Within PET-MAD-S 1.6 (machine-learned potential), AsLiSe2 (space group #12) (starting from the C2/m structure) is found to have a bulk modulus of 22 GPa.

α-quartz O2Si (space group #154) (pressure: 3 GPa) was studied in r²SCAN (remark: doubtful), where its directional harmonic mean hole mass ⟨1/mh*⟩⁻¹ equals 3.149 m₀.

Al2LaLuO6 (space group #155) ((0001)-plane biaxial strain: -2.4%) was studied in GGA-PBE, where its calculated band gap equals 4.77 eV.

PdSi4Ti2Zr (space group #6) was studied in revPBE, where its enthalpy of formation equals -0.59 eV per atom.

CuSbSr (space group #194) (under uniaxial strain of +2% in the [0001] direction) was studied in GGA-PBE, where its E(ε) − E(0) equals 1.786 meV/atom and its longitudinal stress in uniaxial tension (+) or compression (−) equals 1.069 GPa.

Within optB86b-vdW, zincblende NTa is found to have a DOS at EF of 0.717 states/eV per atom, a Fermi-surface average of vF of 3.560 10⁵ m/s and a relative total energy (P-62m phase taken as zero) of 548.6 meV/atom.

Within GGA-PBEsol, CuIn2Sn (space group #12) is found to have a volume per atom of 21.8 Å3/atom.

Sn2SSe (space group R-3m) (-3% biaxial strain in the (10-10) plane) was studied in GGA-PBE, where its volume per atom equals 25.5 Å3/atom.

Within r²SCAN, a 2D sheet of MoS10Ta4 is found to have an E_vac − EF of 6.00 eV.

CoN (space group #216) was studied in PET-OMat-S (machine-learned potential), where its volume per atom equals 9.6 Å3/atom.

As3Ga5InSb3 (space group #8) was studied in GGA-PBEsol, where its enthalpy of formation equals -0.16 eV per atom.

Pt3Cd3In2 (space group Pmm2) was studied in GGA-PBE, where its volume per atom equals 18.9 Å3/atom.

Within r²SCAN, galena (PbS) (space group #225) (under uniaxial strain of +1.6% in the [001] direction) is found to have an average electron effective mass of 0.17 m₀. In experiments on unstrained PbS (halite, Fm-3m), the electron mass is 0.16 m_e.

Within PET-OMat-S (machine-learned potential), Al2HfPd2Zr (space group #189) is found to have an elastic tensor component C44 of 78.57 GPa, a Poisson's ratio (Hill) of 0.338, a vL (polycrystal) of 4.813 km/s, a transverse elastic wave velocity in the polycrystal of 2.379 km/s and a Debye temperature from elastic constants of 304.8 K.

Within GGA-PBE, Co3Nb (space group #221) (cell parameters taken from NbRu3) is found to have a DOS within ~0.2 eV of EF of 1.023 states/eV per atom, a Fermi-surface average of vF of 2.075 10⁵ m/s, a spin polarization near the Fermi level of -90.94 %, a Voigt–Reuss–Hill shear modulus of 49.45 GPa, an E_VRH of 122.0 GPa and an elastic tensor component C11 of 111.2 GPa.

A sheet of Bi2Al2As3Cl3 was studied in optB88-vdW (remark: doubtful), where its ionization energy equals 5.63 eV.

8H-SZn (under uniaxial strain of +1% in the [0001] direction) was studied in GGA-PBE, where its E(ε) − E(0) equals 0.648 meV/atom and its longitudinal stress in uniaxial tension (+) or compression (−) equals 1.147 GPa.

In7P3Sb4 (space group #44) (+1% uniaxial deformation along [100], cell otherwise fixed) was studied in GGA-PBE, where its mean distance to the closest neighbouring atom equals 2.731 Å, its distance from indium to the closest atom in its first coordination shell equals 2.644 Å and its maximum first-shell In–neighbour separation r_max equals 2.844 Å.

A sheet of Hf2SSe3 was studied in GGA-PBEsol, where its ionization energy equals 5.59 eV.

Within PET-MAD-S 1.6 (machine-learned potential), HfO6Sc2Sn (space group #123) (pressure: 6 GPa) is found to have a volume per atom of 12.1 Å3/atom.

Pb3Se4Sn (space group #123) (+2.4% uniaxial deformation along [110], cell otherwise fixed) was studied in GGA-PBE (remark: doubtful: the gap is so narrow that the bands may be crossed or inverted), where its calculated band gap equals 0.04 eV.

Within AM05, Rb2SnBr4Cl2 (space group I4/mmm) is found to have an enthalpy of formation of -1.44 eV per atom.

AlB5Sb6 (space group #189) was studied in rVV10, where its density ρ equals 4.377 g cm⁻³, its mean distance to the closest neighbouring atom equals 2.215 Å, its cell parameter a equals 6.727 Å, its cell length c equals 7.856 Å and its first-shell ⟨d⟩ at the Sb site equals 2.196 Å.

Within r²SCAN, NTiW (space group #157) ((0001)-plane biaxial strain: -1.2%) is found to have a DOS within ~0.2 eV of EF of 0.384 states/eV per atom.